Simulation summary

## amorphous phase of In-Ga-Zn-O with 2:3:1 cation stoichiometry, In atom (bonded to 6 O; 3.72 Å from the defect) at an O vacancy (charge 0; the missing O was bonded to 2 In and 2 Ga; nearest metals Ga at 1.7 Å, In at 1.9 Å, Ga at 2.6 Å, In at 2.7 Å and Ga at 3.6 Å)
r2SCAN results
remark: not checked against measurements; a learned potential made the glass; with the core hole its sign may differ
initial-state In 1s binding-energy shift (relative to its element's mean in the defect-free film): -0.18 eV
initial-state In 1s binding-energy shift (relative to the same atom without the defect): -0.05 eV

## C-type Y2O3, defect pair of a calcium substitutional on yttrium and an oxygen-site vacancy, charge 0, spin 1/2, on the Y site with 6 O at a mean 2.28 Å, about C1 symmetry, nucleus: Ca with 5 O at 2.27 to 2.36 Å, part of the defect, 4.22 Å from the atom with the most spin
DD-PBE0 on HSE06 geometries results
remark: the isotropic part lacks core polarization
isotropic ⁴³Ca hyperfine coupling a: -20.4 MHz
axial ⁴³Ca hyperfine coupling b (A∥ = a + 2b): -2.36 MHz

## orthorhombic TiSi2 in Cmcm, one excess P atom, on a Si site, having kicked out the Si atom
PBEsol results
remark: not checked against measurements
formation energy relative to that of P's most stable site (extreme Ti-rich limit, where a native defect costs no energy): 5.31 eV
formation energy relative to that of P's most stable site (extreme Si-rich limit, where a native defect costs no energy): 4.04 eV
formation energy relative to that of P's most stable site (chemical potentials midway between their two extremes): 4.67 eV

## β-Ga2O3 (C2/m) with Re on 4.17% of the Ga sites (1.6×10²¹ cm⁻³), periodic array of neutral dopants, site beside 6 O, at the undoped r2SCAN lattice, site symmetry m, no spin-orbit coupling
r2SCAN results
remark: not checked against measurements; dopant states pin the Fermi level, so the carrier count is an estimate
shift of the valence band edge on doping (aligned at the host's cores): -0.057 eV
spectral weight kept by the valence band edge: 97 %
share of the valence band edge on Re: 0.1 %
spin splitting of the valence band edge (minority minus majority): 0.019 eV
shift of the conduction band edge on doping (aligned at the host's cores): 0.075 eV
spectral weight kept by the conduction band edge: 95 %